Calculated properties

Q: What does harmonic transition-state theory on RPBE//rev-vdW-DF2 give for the reaction Ti(N(CH3)2)2Cl2* → Ti(N(CH3)2)Cl2* + N(CH3)2* on Al-terminated Al3Ti(110) precovered with 8.6 Cl per nm² (1.4 nm² cell) (remark: the surface itself rearranges; the program warned about an electronic state; may include a further rebuilding of the surface; the layer is metastable; only an estimate, as no saddle converged; may be too fast, as any rise to the separated fragments isn't counted)?
A: The log10 of the unblocked reaction probability per gas-surface encounter at 300 °C (no blocking by the layer) is -32.0.

Task: estimate the optB88-vdW//rev-vdW-DF2 result for CH2NN* → CH2* + N2* on Pt(111) (remark: the same calculation in rev-vdW-DF2 missed its lab check).
Answer: activation energy from the adsorbed reactant 0.39 eV

Q: What does ωB97M-V/C-PCM//B3LYP-D4 give for F⁻-induced Ti–N scission under aqueous conditions in the Ti(OH)3-NHTi(OH)3 cluster model of an oxidized titanium nitride surface (explicit solvation by 3 further H2O, 1 mol dm⁻³ etchant, mechanism in which the metal first coordinates the new ligand) (remark: this method missed its lab check; includes the metal's uptake of water; the metal may hold too few waters; forms with a further bridge, which can be much lower, were left out)?
A: The Gibbs free energy of the reactant complex relative to the separated reactants at 25 °C is -42.8 kJ mol⁻¹, the relative Gibbs energy ΔG of the intermediate (bond uncleaved, incoming non-water group bound to the metal, 25 °C, separated reactants as zero) is -65.8 kJ mol⁻¹ and the Gibbs free energy of the product complex relative to the separated reactants at 25 °C is -121.0 kJ mol⁻¹.

Q: What does RPBE//r2SCAN+rVV10 give for the reaction O-Ta(NtBu)(NMe2)2* + NH3 → O-Ta(NtBu)(NH2)(NMe2)* + HNMe2 (co-reactant's ligand exchange; following O-H* + Ta(NtBu)(NMe2)3 → O-Ta(NtBu)(NMe2)2* + HNMe2; the grafted Ta is bonded to one O of the surface) on α-cristobalite SiO2(101) with 4.9 single silanols per nm² (1.63 nm² cell) (remark: not checked against measurements)?
A: The adsorption energy prior to reaction (negative values indicate binding) is 0.04 eV, the ΔE_rxn (separated reactants → separated products) is -0.14 eV, the energy of reaction ΔEr at the most favourable site studied (reactants and products both separated) is -0.14 eV, the E(adsorbed products before desorption) − E(separated reactants) is 0.43 eV and the energy required to desorb the gaseous product is -0.57 eV.

Q: What does DD-PBE0 on HSE06 geometries give for a vacancy on the Al sublattice paired with Al-site Hf (VAl–HfAl) in theta-Al2O3 in C2/m, monoclinic (charge 0, spin 1, on the Al site with 4 O at a mean 1.77 Å and the Al site with 4 O at a mean 1.77 Å, about Cs symmetry, nucleus: Hf with 6 O at 1.83 to 2.28 Å, part of the defect, 3.36 Å from the atom with the most spin) (remark: the ground state is unsure)?
A: The atomic spin population (Voronoi partitioning) is 0.000 electrons.

Task: estimate the r2SCAN meta-GGA result for an O atom (bonded to 1 In and 2 Zn; 2.82 Å from the defect) at an O vacancy with one H 2.3 Å away (charge -1; as H on metal; the missing O was bonded to 2 In and 1 Zn; the metals nearest to the vacant site are In at 1.6 Å, In at 1.8 Å, Zn at 2.3 Å, Zn at 2.8 Å and Zn at 3.3 Å) in In-Ga-Zn oxide (amorphous, 2:1:2 metal atomic ratio) (remark: such values missed their lab check; a learned potential made the glass; metals trap two of the electrons, and in HSE06 such forms are almost never as stable as charge +1).
Answer: ¹⁷O C_Q 5.81 MHz and η (EFG) 0.08

Task: estimate the harmonic transition-state theory on r2SCAN+rVV10//rev-vdW-DF2 result for the reaction SiHCl3* → SiCl3* + H* on Cu(111) (remark: the same calculation in rev-vdW-DF2 missed its lab check on barriers).
Answer: log10 of the forward rate coefficient in s⁻¹ at 200 °C 11.1, log10 of the forward rate coefficient in s⁻¹ at 300 °C 11.3, log10 of the forward rate coefficient in s⁻¹ at 400 °C 11.5, 300 °C reverse rate constant per site at unit coverages, log10(k/s⁻¹) 4.2 and log10 of the reactive uptake coefficient per gas-surface collision at T = 300 °C -0.6

Q: What does HSE06 ΔSCF give for a Si atom (bonded to 1 F at 1.64 Å and 4 O at 1.68 to 1.74 Å; bonded to the added F; 2.4 Å into the amorphous SiO2 from the interface at the Si face (0001) of 4H-SiC) at a regular C-C bond with added F (charge -1; 0.2 Å into the 4H-SiC from the interface at the Si face (0001) of 4H-SiC) in a stack of SiO2/4H-SiC (polar faces, model 4) (remark: atoms' shifts narrowly missed their lab check; one small model of the interface; the passivant doesn't stay bonded at the defect; the frozen core made Si's shifts 12% too large in test molecules; includes this model's interface dipole)?
A: The Si 2p XPS peak shift toward higher binding energy relative to the mean line inside defect-free 4H-SiC is 1.66 eV.

Task: estimate the LDA on r2SCAN+rVV10 geometries result for a short-circuited TiN(111)/Hf0.5Zr0.5O2(001)/TiN(111) capacitor with a polar Pca2_1 film and N-terminated electrodes (8 cation planes thick, ordered alloy, rock-salt TiN strained to fit the film, abrupt single-domain model, polarization counted from cubic fluorite, with 1 O removed for each outermost cation at its top interface, polarized toward the top interface) (remark: not checked against measurements; an electrode reconstructed; an electrode reconstructed in the reference capacitor).
Answer: change in conduction band offset at the top electrode relative to the stoichiometric interface -3.35 eV

Q: What does ωB97X-D3(BJ) give for the gas-phase addition MoO2(acac)2 + Si2H6 → MoO(SiH3O)(SiH3)(acac)2 (acac: acetylacetonate) (remark: a species has a lower, rearranged form)?
A: The q_Hirshfeld(Mo) in the product is 0.78 e and the Hirshfeld partial charge on Si at the reaction center of the product is 0.32 e.

Q: What does PBEsol on r2SCAN geometries give for one impact of a neutral 75 eV Ar atom on Br-terminated Si(100)-(2×1) (one Br per dimer atom) (0° incidence, targeted 0.1 Å from the highest atom, which is Br, passing 0.10 Å from Br 2.1 Å over the top and 0.70 Å from Si level with the top, 0 K slab) (remark: not checked against measurements; the slab is thin for this impact; not converged with the k-mesh; one trajectory, not a mean)?
A: The lasting change in total energy on going from the undisturbed target and free incident particle to the relaxed target plus any departed particles at rest is 13.83 eV.

Task: estimate the PBEsol on HSE06 geometries result for Cl on O's site next to interstitial H in monoclinic ZrO2 in P21/c (charge -1, spin 1/2, on the O site with 3 Zr at a mean 2.09 Å, about C1 symmetry, nucleus: Cl with 1 H at 2.42 Å, 4 Zr at 2.44 to 2.85 Å and 3 O at 2.55 to 2.77 Å, part of the defect, 2.47 Å from the atom with the most spin) (remark: the isotropic part lacks core polarization; in a test radical the isotropic part was over 25% off the all-electron value).
Answer: Fermi contact term for ³⁵Cl -2.76 MHz and A_aniso(³⁵Cl) (A∥ = A_iso + 2A_aniso) -0.48 MHz

Q: What does r2SCAN+rVV10 give for one Br atom on suspended monolayer hexagonal BN with a tetravacancy of one B and its three bonded neighbours (remark: bonds of the sheet break open)?
A: The zero-point correction to the barrier for crossing the sheet from where the species lands is 0.01 eV.

Q: What does ωB97M-V/C-PCM//B3LYP-D4 give for the SiF3-NHSiH3 + H3O⁺ acid hydrolysis reaction in water (Si–N cleavage, silicon nitride cluster model) (2 additional explicit H₂O, etchant at 1 mol L⁻¹, alternative pathway (associative) rather than the lowest found) (remark: this method missed its lab check; ωB97M-V's Si-N barriers are far below those from measured etch rates)?
A: The Δ‡G at 25 °C (greatest increase from the reactants or any preceding local minimum) is 62.5 kJ mol⁻¹.

Q: What does LAK on r2SCAN geometries give for an O atom (bonded to 3 Ga at 1.83 to 2.16 Å) in amorphous Ga2O3 (defect-free, quenched sample 5) (remark: such values missed their lab check; a learned potential made the glass)?
A: The ¹⁷O C_Q is 5.71 MHz.

Task: estimate the harmonic transition-state theory on r2SCAN+rVV10//rev-vdW-DF2 result for the reaction SiH3CH3* → CH3* + SiH3* on Co/Si-terminated CoSi(100) precovered with 1.3 iPr-amd per nm² (1.56 nm² cell, iPr-amd: N,N'-diisopropylacetamidinate) (remark: the same calculation in rev-vdW-DF2 missed its lab check on clean surfaces' barriers; it may split as it lands; the barrier may be too high, as the path starts above the reactants' lowest state; the slab's lower magnetic state isn't used).
Answer: log10 of the forward rate coefficient in s⁻¹ at 200 °C 1.4, log10 of the forward rate coefficient in s⁻¹ at 300 °C 3.3 and log10 of the forward rate coefficient in s⁻¹ at 400 °C 4.6